| Compound | Case | Functional | Remark | Result |
|---|---|---|---|---|
| near-interface Ga dangling bond with three N back-bonds at Si$_{3}$N$_{4}$ on both polar faces of GaN | 0.6 Å into the GaN from interface 1, the Ga face, (0001), of GaN against Si3N4, total charge 0, reaction: Ga• + HF → Ga-F + H | HISS | one path at one site in one model; the released atom ends up bonded, not free; an end point may not be fully relaxed; the start is hardly a minimum; not checked against measurements | energy of the initial state with respect to the neutral dangling bond plus free HF 0.79 eV |
| Si$_{0.75}$Ge$_{0.25}$(110)/SiO$_{2}$ interface with Si$_{0.75}$Ge$_{0.25}$ pseudomorphically strained to Si | Si dangling bond (backed by three Si, a centre of the Pb family) near the interface, 0.7 Å into the Si0.75Ge0.25 from interface 2, total charge 0, reaction: Si• + HF → Si-F + H | DFT-r2SCAN | one path at one site in one model; the released atom ends up bonded, not free; not checked against measurements | energy of the initial state with respect to the neutral dangling bond plus free HF 0.26 eV; TS energy referenced to the separated reactants, neutral dangling bond and gas-phase HF 1.20 eV; formation energy of the final state from the neutral dangling bond and gas-phase HF -0.03 eV |